DFT results

- the second intermediate in the aqueous oxidation of the Ge-Si bond of GeH(OH)2-SiH3 (a cluster model of SiGe) by H2O2 with HCl, 3 further explicit waters, etchant at 1 mol/L, its parts already together, multistep oxidation; at this point: with the bond broken and nothing in its place: ωB97M-V/SMD//B3LYP-D4 intrinsic atomic orbital partial charge on the central germanium atom 0.50 e, net atomic charge of the leaving Si from IAO population analysis 1.03 e
- transition state 2 in the aqueous-phase scission of the Ge-Si bond of Ge(SiH3)2(OH)-SiH3, a cluster model of SiGe, by the HF2⁻ anion accompanied by NH4⁺, 3 further explicit waters, etchant at 1 mol/L, its parts already together, direct path with no adduct; at this point: 2 H transfers: ωB97M-V/SMD//B3LYP-D4 intrinsic atomic orbital partial charge on the central germanium atom 0.86 e, net atomic charge of the leaving Si from IAO population analysis -0.06 e
- TS2 of the aqueous GeH2(SiH3)-SiH3 + F⁻ reaction (Ge–Si cleavage, cluster model of SiGe), 1 further explicit water, etchant at 1 mol/L, direct path with no adduct; at this point: H transfer: ωB97M-V/SMD//B3LYP-D4 intrinsic atomic orbital partial charge on the central germanium atom 0.69 e, net atomic charge of the leaving Si from IAO population analysis -0.02 e
- intermediate along the hydrolytic pathway breaking the Ge-Si bond of GeH2(OH)-SiH3 (cluster model for SiGe) by water, aided by NH3, in aqueous medium, 3 further explicit waters, etchant at 1 mol/L, direct path with no adduct; at this point: with the bond broken and a new group on the center: ωB97M-V/SMD//B3LYP-D4 intrinsic atomic orbital partial charge on the central germanium atom 1.17 e, net atomic charge of the leaving Si from IAO population analysis -0.29 e